First-principles data

cluster of 4 W atoms on a WS2 monolayer, lowest-energy flat-lying configuration by r2SCAN+rVV10 => minimum W–W distance within the cluster 2.32 angstrom, shortest interatomic distance to S in the surface 2.39 angstrom, q_B(cluster) 1.04 e, net spin magnetization of the cluster by Hirshfeld partitioning 1.2 μ_B, cluster/support interaction energy with the isolated cluster kept at its adsorbed geometry (positive for attraction) 3.41 eV
a 4-atom W cluster on bare monoclinic HfO2(-111), lowest heaped or upright form by r2SCAN+rVV10 => minimum W–W distance within the cluster 2.25 angstrom, shortest interatomic distance to O in the surface 2.08 angstrom, q_B(cluster) 0.77 e, net spin magnetization of the cluster by Hirshfeld partitioning 0.0 μ_B, cluster/support interaction energy with the isolated cluster kept at its adsorbed geometry (positive for attraction) 7.75 eV
W3 adsorbed on NH2-terminated α-cristobalite SiO2(101) with 4.9 groups per nm², lowest-energy non-flat-lying structure by r2SCAN+rVV10 (remark: the surface is metastable, as it has a lower form) => minimum W–W distance within the cluster 2.25 angstrom, shortest interatomic distance to N in the surface 2.25 angstrom, q_B(cluster) -0.04 e, net spin magnetization of the cluster by Hirshfeld partitioning 0.0 μ_B, cluster/support interaction energy with the isolated cluster kept at its adsorbed geometry (positive for attraction) 2.57 eV
W_5 on F-terminated TiN(111), F filling every site of the next N layer, lowest-energy non-flat-lying structure by r2SCAN+rVV10 (remark: an idealized termination) => minimum W–W distance within the cluster 2.32 angstrom, shortest interatomic distance to F in the surface 2.15 angstrom, q_B(cluster) 0.92 e, net spin magnetization of the cluster by Hirshfeld partitioning 0.9 μ_B, cluster/support interaction energy with the isolated cluster kept at its adsorbed geometry (positive for attraction) 1.86 eV
a 6-atom W cluster on bare β-Si3N4(0001), lowest flat-lying form by r2SCAN+rVV10 (remark: the surface is metastable, as it has a lower form; the flat form isn't level) => minimum W–W distance within the cluster 2.35 angstrom, shortest interatomic distance to N in the surface 1.88 angstrom, q_B(cluster) 3.34 e, net spin magnetization of the cluster by Hirshfeld partitioning 0.0 μ_B, cluster/support interaction energy with the isolated cluster kept at its adsorbed geometry (positive for attraction) 20.25 eV
a 2-atom W cluster on monolayer 1T-SnS2, lowest form found, including any reaction with the surface by r2SCAN+rVV10 (remark: it reacts with the surface, and a lower structure may well be missing) => minimum W–W distance within the cluster 2.83 angstrom, shortest interatomic distance to S in the surface 2.11 angstrom, q_B(cluster) 2.72 e, net spin magnetization of the cluster by Hirshfeld partitioning 0.0 μ_B, cluster/support interaction energy with the isolated cluster kept at its adsorbed geometry (positive for attraction) 11.91 eV
a 3-atom W cluster on Si(111), with one CH3 on each top Si atom, lowest flat-lying form by r2SCAN+rVV10 (remark: may include a change of the surface itself; the flat form isn't level) => minimum W–W distance within the cluster 2.24 angstrom, shortest interatomic distance to H in the surface 2.26 angstrom, q_B(cluster) 0.07 e, net spin magnetization of the cluster by Hirshfeld partitioning 0.0 μ_B, cluster/support interaction energy with the isolated cluster kept at its adsorbed geometry (positive for attraction) 0.72 eV
W cluster with 6 atoms on Ti(0001), lowest-energy flat-lying configuration by PBEsol (remark: the program warned about an electronic state; the slab's magnetism may be an artefact) => minimum W–W distance within the cluster 2.49 angstrom, shortest interatomic distance to Ti in the surface 2.45 angstrom, net spin magnetization of the cluster by Hirshfeld partitioning 0.0 μ_B, cluster/support interaction energy with the isolated cluster kept at its adsorbed geometry (positive for attraction) 24.73 eV
W5 cluster adsorbed on the bare theta-TaN(0001) surface with Ta termination, lowest-energy flat-lying configuration by PBEsol => minimum W–W distance within the cluster 2.45 angstrom, shortest interatomic distance to Ta in the surface 2.54 angstrom, q_B(cluster) -1.73 e, net spin magnetization of the cluster by Hirshfeld partitioning 0.0 μ_B, cluster/support interaction energy with the isolated cluster kept at its adsorbed geometry (positive for attraction) 21.57 eV
tungsten cluster (n = 5) on a bare TiC(100) substrate, lowest-energy flat-lying configuration by r2SCAN+rVV10 => minimum W–W distance within the cluster 2.39 angstrom, shortest interatomic distance to C in the surface 1.95 angstrom, q_B(cluster) 1.53 e, net spin magnetization of the cluster by Hirshfeld partitioning 2.6 μ_B, cluster/support interaction energy with the isolated cluster kept at its adsorbed geometry (positive for attraction) 16.03 eV
W_3 on hydroxylated α-Al2O3(0001) (15.3 bridging OH nm⁻²), lowest-energy non-flat-lying structure by r2SCAN+rVV10 => minimum W–W distance within the cluster 2.25 angstrom, shortest interatomic distance to O in the surface 2.15 angstrom, q_B(cluster) 0.07 e, net spin magnetization of the cluster by Hirshfeld partitioning 0.1 μ_B, cluster/support interaction energy with the isolated cluster kept at its adsorbed geometry (positive for attraction) 2.49 eV
a 6-atom W cluster on bare GaN(10-10), lowest flat-lying form by r2SCAN+rVV10 (remark: the flat form isn't level) => minimum W–W distance within the cluster 2.31 angstrom, shortest interatomic distance to N in the surface 1.88 angstrom, q_B(cluster) 2.00 e, net spin magnetization of the cluster by Hirshfeld partitioning 2.2 μ_B, cluster/support interaction energy with the isolated cluster kept at its adsorbed geometry (positive for attraction) 14.34 eV
a 5-atom W cluster on bare WC(0001), ending in W, lowest flat-lying form by r2SCAN+rVV10 => minimum W–W distance within the cluster 2.51 angstrom, shortest interatomic distance to W in the surface 2.51 angstrom, q_B(cluster) -0.79 e, net spin magnetization of the cluster by Hirshfeld partitioning 0.7 μ_B, cluster/support interaction energy with the isolated cluster kept at its adsorbed geometry (positive for attraction) 19.88 eV
W cluster with 5 atoms on Ag(111), lowest-energy non-flat-lying structure by r2SCAN+rVV10 => minimum W–W distance within the cluster 2.33 angstrom, shortest interatomic distance to Ag in the surface 2.71 angstrom, q_B(cluster) 0.98 e, net spin magnetization of the cluster by Hirshfeld partitioning 0.5 μ_B, cluster/support interaction energy with the isolated cluster kept at its adsorbed geometry (positive for attraction) 7.34 eV
W cluster with 3 atoms on Pt(111), lowest-energy flat-lying configuration by r2SCAN+rVV10 (remark: the program warned about an electronic state) => minimum W–W distance within the cluster 2.47 angstrom, shortest interatomic distance to Pt in the surface 2.54 angstrom, q_B(cluster) 1.98 e, net spin magnetization of the cluster by Hirshfeld partitioning 0.0 μ_B, cluster/support interaction energy with the isolated cluster kept at its adsorbed geometry (positive for attraction) 12.94 eV